Calculated properties

Q: What does r2SCAN+rVV10 give for Cl2 adsorbed on silicon (100)-(2×1) with one OH and one H on every dimer, the OH groups lined up on the same side of the row (coverage 0.85 × 10¹⁴ cm⁻², molecular state) (remark: at best metastable, as a reacted form is lower in r2SCAN+rVV10)?
A: The smallest H-acceptor separation among surface-donated O-H···Cl hydrogen bonds is 2.41 Å and the largest Cl-Cl bond length change upon adsorption is 0.040 Å.

Task: estimate the r2SCAN+rVV10 result for Si(nPr)(OMe)3 adsorbed on α-cristobalite SiO2(101) with 4.9 single silanols per nm² (coverage 0.61 × 10¹⁴ cm⁻², molecular state).
Answer: shortest O-H···O hydrogen bond length, from surface H to acceptor O 1.77 Å, maximum change in C–O bond length upon adsorption 0.023 Å and maximum change in Si–O bond length upon adsorption 0.015 Å

Task: estimate the r2SCAN+rVV10 result for Ta(NtBu)(NEt2)3 adsorbed on β-Si3N4(0001) with 6.0 OH and 6.0 NH per nm² (coverage 0.67 × 10¹⁴ cm⁻², molecular state) (remark: the surface is metastable, as it has a lower form; at best metastable, as a reacted form is lower in r2SCAN+rVV10).
Answer: smallest H-acceptor separation among surface-donated O-H···N hydrogen bonds 1.56 Å, maximum change in Ta–N bond length upon adsorption 0.088 Å and maximum change in C–N bond length upon adsorption 0.020 Å

Task: estimate the r2SCAN+rVV10 result for SiH(NMe2)3 adsorbed on hydroxylated α-Al2O3(0001), with 15.3 bridging OH per nm² (coverage 0.73 per nm², intact).
Answer: smallest H-acceptor separation among surface-donated O-H···N hydrogen bonds 1.99 Å, maximum change in Si–N bond length upon adsorption 0.027 Å and maximum change in C–N bond length upon adsorption 0.021 Å

Q: What does r2SCAN+rVV10 give for HCl/wz-ZnO(10-10), hydroxylated (terminal OH: 3.0 nm⁻², bridging OH: 3.0 nm⁻², H2O: 3.0 nm⁻²) (coverage 0.75 × 10¹⁴ cm⁻², molecular state) (remark: at best metastable, as a reacted form is lower in r2SCAN+rVV10)?
A: The shortest Cl-H···O hydrogen bond length, from adsorbate H to acceptor O is 1.59 Å and the maximum change in Cl–H bond length upon adsorption is 0.066 Å.

Q: What does r2SCAN+rVV10 give for EtCOOH adsorbed on TiN(111), with a full layer of O in the places of the next N, and H on one O in three (coverage 1.08 × 10¹⁴ cm⁻², molecular state) (remark: an idealized termination)?
A: The shortest O-H···O hydrogen bond length, from the adsorbate's H to the acceptor is 1.61 Å, the maximum change in O–H bond length upon adsorption is 0.042 Å, the maximum change in C–O bond length upon adsorption is -0.031 Å and the largest C-C bond length change upon adsorption is 0.018 Å.